Computed values

compound; method; remark; result
amorphous silicon calcium oxynitride (Si0.77Ca0.23O0.294N0.984); r²SCAN+rVV10; a learned potential made the glass; "density 2.961 g/cc; elastic modulus 159.792 GPa; average coordination number of the cations 4.488; mean bond length 1.966 Å; formation energy E_f -1.618 eV atom⁻¹"
Fe0.73B0.22C0.05 metallic glass; r2SCAN; a learned potential made the glass; density 7.22 g/cc